Simulation summary

crystal & symmetry & case & method & result \\
\hline
CdZn2O3 & I-4m2 & - & r2SCAN+D4 & calculated band gap 0.56 eV \\
orthorhombic MgLu$_{3}$Rh$_{3}$Cu$_{2}$ & Amm2 & - & PET-OMAD-S (machine-learned potential) & volume 17.5 Å³/atom \\
trigonal TaW$_{3}$MoN$_{5}$ & P3m1 & P$_\text{N}$ defect (site 1 of 5), 1 in 20 & r2SCAN meta-GGA & density of states within about 0.4 eV of the Fermi level 0.421 states/eV per atom \\
(010) monoclinic Ga$_{2}$Al$_{3}$N$_{5}$ surface & C2/m & 8.2 Å film & HSE06 hybrid DFT & electron affinity 2.02 eV \\